Calculated properties

Fe-Co-Pt compound FeCoPt (P3m1, trigonal); PBE; net moment 1.57 μB/atom
titanium chromium antimonide (TiCrSb₂) (P3̄m1, trigonal); PBE; net moment 0.49 μB/atom
Cu2NiF4 (Imma); r2SCAN; net moment 0.29 μB/atom
Mn-Pt-Zn compound Mn₃PtZn₄ (Cmmm, orthorhombic), ferromagnetically ordered; PBEsol; net moment 1.13 μB/atom
Cr₅P₄I₄ (P3m1, trigonal); r2SCAN; net moment 1.06 μB/atom
Nb2CuCo (P4/mmm); PBE; net moment 0.00 μB/atom
cadmium manganese telluride (Cd₃Mn₂Te₅) (R3̄m, rhombohedral), ferromagnetic (101̄0) planes stacked antiferromagnetically; HSE06; net moment 0.00 μB/atom
Ba5FeAl8 (C2/m); PBE; net moment 0.00 μB/atom
barium osmium gallium oxide (Ba₂OsGaO₆) (Fm3̄m, cubic); LAK (remark: not the ground state; doubtful: a missing or small moment may come from starting with too little spin, or none); net moment 0.00 μB/atom
Mn-Fe-Co-Pd compound MnFeCo₃Pd₃ (P4mm, tetragonal), ε_biax = -0.8% in the (001) plane; PBE; net moment 1.60 μB/atom
sodium gadolinium oxide (NaGdO₂) (I4₁/amd, tetragonal); PBEsol+U; net moment 1.75 μB/atom
Mn-Fe-Pb compound Mn₃Fe₃Pb₂ (P6̄m2, hexagonal); PBE; net moment 1.43 μB/atom